DFT results

- Mg4Sn2Bi (space group P21/m): r2SCAN reflectance at a wavelength of 450 nm 65 %, reflectance at a wavelength of 550 nm 65 %, reflectance at a wavelength of 633 nm 66 %, reflectance at a wavelength of 650 nm 66 %
- CsKAgBr3 (space group P21/m): r2SCAN+rVV10 shifted to the HSE06 gap 589 nm refractive index for polarization 42° off the c-axis 1.74, refractive index for 589 nm light polarised at an angle of 27° to the a-axis 1.75, b-axis refractive index at 589 nm 1.76
- SrIr3Sn2 (space group P6/mmm): r2SCAN L* 82, CIE 1976 a* coordinate -1, color parameter b* 14, C*ab 14
- AgIn2SbTe2 (space group Cmc21): r2SCAN+rVV10 shear modulus G 13.8 GPa, tensile modulus 37.0 GPa, Poisson coefficient 0.34, ρ 5.78 g/cc, hydrostatic bulk modulus 39.7 GPa, AU 0.35
- MnRhIrAl (space group F-43m): r2SCAN intraband plasma frequency 4.37 eV, Fermi-surface rms average of vF 4.73 ×10⁵ m/s, bulk resistivity × electron mean free path 12.8 ×10⁻¹⁶ Ω m²
- Pd8Sn2Sb (space group Immm): r2SCAN tin electric field gradient (Vzz) -3.14 ×10²¹ V/m², Sn quadrupolar asymmetry parameter ηQ 0.54, antimony electric field gradient (Vzz) 4.95 ×10²¹ V/m², Sb quadrupolar asymmetry parameter ηQ 0.77, Sb quadrupolar coupling magnitude 65.1 MHz, highest Sb NQR frequency 17.9 MHz
- CaPt5P (space group P4/mmm): r2SCAN interband part of Im ε(ω) at a photon energy of 0.5 eV 23, interband part of Im ε(ω) at a photon energy of 0.75 eV 23, interband part of Im ε(ω) at a photon energy of 1 eV 25, interband part of Im ε(ω) at a photon energy of 1.25 eV 28, interband part of Im ε(ω) at a photon energy of 1.5 eV 30, interband part of Im ε(ω) at a photon energy of 2 eV 25
- CaMoB3 (space group P21/m): r2SCAN (remark: metallic, and in good metals electrons carry most of the heat) K/μ 1.28, P-wave velocity VP 8.59 km/s, transverse speed of sound 5.32 km/s, Debye velocity 5.86 km/s, T_Debye 773 K, amorphous limit of the lattice thermal conductivity 2.1 W m-1 K-1
- Zr9S2 (space group I41/amd): r2SCAN zirconium 4d density of states at the Fermi energy per eV per zirconium atom 0.93, sulfur 3p density of states at the Fermi energy per eV per sulfur atom 0.071
- Sc2InC MAX phase: r2SCAN E_form -0.68 eV/atom
- Cu2ZnO3 (space group Pmmn): r2SCAN DOS effective mass md* of the conduction band 8.6 mₑ, conduction band effective density of states Nc at 300 K 6.4e+20 cm⁻³, gap to the next-higher conduction band in the same spin channel 0.00 eV, hole effective mass mp* 1.6 mₑ, effective hole mass for density of states calculations 5.3 mₑ, valence-band effective DOS at 300 K 3.1e+20 cm⁻³
- Na3Cr2P3S12 (space group P21/c): r2SCAN mean-field critical temperature 56 K, θCW 24 K, magnon bandwidth W 16 meV, maximum magnon velocity 3.4 km/s